Calculations on an ordered monolayer of the thiol C6H6S (R-SH → RS* + ½ H2, R = phenyl) on adsorbate-free β-phase Mo2N(001) (surface density 3.69 molecules per nm², 2 in each cell) with optB88-vdW on rev-vdW-DF2 geometries (remark: not checked against measurements; r2SCAN+rVV10's magnetism here may be an artefact; noisy by about 0.05 eV) yield a bare-surface work function Φ_0 of 4.15 eV.
Calculations on the gas-phase ligand exchange Ru(Me-amd)2(CO)2 + BCl3 → Ru(Me-amd)Cl(CO)2 + BCl2N(C(CH3)(NCH3))(CH3) (Me-amd: N,N'-dimethylacetamidinate) with ωB97M-V//ωB97X-D3(BJ) yield a κ_Eckart (highest TS, 100 °C) of 1, a κ_Eckart (highest TS, 200 °C) of 1, a κ_Eckart (highest TS, 300 °C) of 1 and a κ_Eckart (highest TS, 400 °C) of 1.